First-principles data

DFT (r2SCAN) gives PuSF in P4/nmm (remark: doubtful) a density of states within about 0.4 eV of the Fermi energy of 0.704 states/eV per atom and a near-E$_F$ spin polarization of 100 %. HSE06+D3(BJ) gives S substituting for Se (next to 1 Bi and 2 Sb) in Bi3Sb3Se2Te7 in Cm (1 in 6) a computed widest band gap in the vicinity of the Fermi level of 0.592 eV and a computed occupied-unoccupied gap of 0.592 eV. DFT-PBEsol predicts that Cr substituting for Fe in Y2FeIr4P3 in P-4m2 (1 in 4) (remark: doubtful) has a substitution energy E$_{sub}$ of 0.0 eV. PET-OMAD-S (machine-learned potential) predicts that Ta$_3$V$_2$C$_5$ in I4/mmm has a compression modulus of 295 GPa. optB88-vdW predicts that calcium incorporated on the barium sublattice in BaPdNiZn in R3m (site fraction 1/8) has a density of states within about 0.4 eV of the Fermi energy of 0.562 states/eV per atom. r2SCAN+D3(BJ)-ATM predicts that a nanosheet of ScAgP$_2$Se$_6$ in P$\bar{3}$1c (2-layer slab) has an ionization potential (IP) of 5.9 eV. HLE16 predicts that a neutral arsenic vacancy defect (site 1 of 4) in In$_2$Ga$_3$PAs$_4$ in Cm (cell size N$_{atoms}$ = 30) has a computed widest band gap in the vicinity of the Fermi level of 0.600 eV and a computed occupied-unoccupied gap of 0.000 eV. hybrid DFT (HSE06) gives Co$_2$Ni$_2$Cu$_3$ in Cm a computed bandgap of 0.0 eV. DFT (r2SCAN) predicts that the (100) surface of Cr4Ru in I4/m (9.6 Å film) has a vacuum work function of 4.3 eV. DFT-PBEsol gives CaZrIr$_2$Al in I$\bar{4}$m2 (remark: without LO-TO splitting) a highest optical phonon frequency at Γ of 320 1/cm. r2SCAN+SOC predicts that ScPd$_6$Sn$_2$ in P$\bar{6}$2m (remark: doubtful: it includes the strain energy of another functional's geometry) has a formation energy from the elements of -0.6 eV per atom. hybrid DFT (HSE06) gives the In$_2$GaAsSb$_2$(100) surface in I$\bar{4}$m2 (11.0 Å thick film) an EA of 3.8 eV. SevenNet-l3i5 (machine-learned potential) gives antimony incorporated on the boron sublattice in zinc-blende boron monoarsenide (site fraction 1/27) a substitution energy E$_{sub}$ of 1.8 eV. PET-MAD-S 1.6+D3(BJ) (machine-learned potential) predicts that Sc$_2$CF$_2$ in P$\bar{3}$m1 has a Hill shear modulus of 58.26 GPa, an E$_{Hill}$ of 138.2 GPa, a C$_{11}$ of 257.3 GPa, a C$_{12}$ of 60.69 GPa, a C$_{13}$ of 48.85 GPa and a C$_{33}$ of 48.67 GPa. vdW-DF2 gives MnMoPtNi in Pmmm (remark: doubtful) a density of states within about 0.4 eV of the Fermi energy of 0.922 states/eV per atom, a near-E$_F$ spin polarization of -12.66 % and a maximum local spin moment of 1.767 μB. HISS+SOC predicts that the (100) surface of BiF$_3$ (bismuth(III) fluoride) in Cmcm (9.5 Å thick film) has a computed minimum vertical band gap of 5.922 eV.